- Ga3Ta5, film with its surfaces parallel to the (100) planes, thickness ≈ 10 Å, In substituted for the outermost Ga: HSE work function 4.26 eV
- TiHf2Se2Te4, neutral titanium-on-tellurium antisite (next to 3 Hf) in a sheet, 27-atom simulation cell: v2-sregTM (remark: doubtful) work function 4.41 eV
- Ga4Eu (space group I4/mmm), (1 0 0) surface, 6.5-Å-thick slab: r²SCAN work function 4.06 eV
- Al5Ni4Ru (space group P4/mmm), (1 1 0) surface, 8.3-Å-thick slab: r2SCAN+rVV10 work function 4.88 eV
- MgCa5 (space group P4/mmm), (1 1 0) surface, 8.4-Å-thick slab: rMS-RPBEl work function 2.69 eV
- Ni8Pt2Fe (space group C2/m), (1 0 0) surface, 12.3-Å-thick slab: GGA-PBEsol work function 5.01 eV
- ZnCr4V5 (space group P4/mmm), (1 0 1) surface, 11.4-Å-thick slab: HSE work function 3.70 eV
- AlNi3Ta2 (space group P6_3/mmc), (10-10) surface, 4.2-Å-thick slab: r²SCAN work function 4.10 eV
- SnAg5 (space group Cmmm), (1 0 0) surface, 8.4-Å-thick slab: GGA-PBEsol work function 4.36 eV
- Al6RuSi2 (space group P-62m), (10-10) surface, 17.5-Å-thick slab: WC work function 3.91 eV
- NiRh3 (space group I4/mmm), (1 0 0) surface, 5.6-Å-thick slab: r²SCAN (remark: doubtful) work function 4.90 eV
- Pd2TiZr, film with its surfaces parallel to the (110) planes, thickness: approx. 13 Å, indexing: ordered cell: HSE work function 3.83 eV
- NiBa2O4 (space group I4/mmm), (0 0 1) surface, 6.4-Å-thick slab: r²SCAN work function 3.10 eV
- YHf2N3 (space group P-3m1), (11-20) surface, 8.1 Å film: GGA-PBEsol work function 3.05 eV
- Nb5Se4 (space group I4/m), (1 0 1) surface, 6.4-Å-thick slab: r²SCAN work function 3.84 eV
- Sn3AsTe2 (space group C2/m), (0 0 1) surface, 13.1-Å-thick slab: r²SCAN work function 4.70 eV
- Ta3Mo (space group P4/nmm), (101) surface, 9.4 Å film: HSE12s work function 3.67 eV
- Nb2CSe2 (space group P-3m1), two-dimensional crystal, 1 monolayer: rVV10 work function 5.20 eV
- BiWSc2O8 (space group Cmmm), (0 1 0) surface, 10.3-Å-thick slab: r²SCAN work function 6.03 eV
- Ni2Gd2Mg3 (space group Cmmm), (1 1 0) surface, 7.6-Å-thick slab: GGA-PBEsol work function 3.32 eV
- CaBa8 (space group I4/mmm), (1 0 0) surface, 6.4-Å-thick slab: vdW-DF-cx work function 0.56 eV
- IrTiGe (space group Pnma), (0 0 1) surface, 11.0-Å-thick slab: GGA-PBEsol work function 4.20 eV
- elemental gallium-III (space group I4/mmm), (1 1 0) surface, 9.9-Å-thick slab: GGA-PBEsol work function 4.34 eV; vs lab value: Ga (Cmce): work function = 4.32 eV (polycrystal, photoelectric effect)
- GaZnFe4 (space group C2/m), (0 1 0) surface, 4.0-Å-thick slab: PBEsol+SOC work function 4.66 eV
- AuAl8 (space group I4/mmm), (110) surface, 12.0 Å film: WC work function 4.49 eV
- HfVAu4 (space group P4/mmm), (101) surface, 12.8 Å film: HSE work function 4.71 eV
- ZrPd6Au2 (space group C2/m), (100) surface, 4.2 Å film: HSE work function 5.13 eV
- BaMgAl2Si (space group Imm2), (010) surface, 9.2 Å film: r²SCAN work function 3.34 eV
- PbAgLa (space group P6_3mc), (11-20) surface, 7.3-Å-thick slab: r²SCAN work function 3.78 eV
- Al4Mo2Sc (space group I4/mmm), (1 0 1) surface, 8.2-Å-thick slab: SG4 work function 4.50 eV
- Au2Co3Ta2 (space group R-3m), (0001) surface, 13.3-Å-thick slab: GGA-PBEsol work function 5.01 eV
- Ba2SrMg (space group P4mm), (110) surface, 15.0 Å film: BEEF-vdW work function 2.68 eV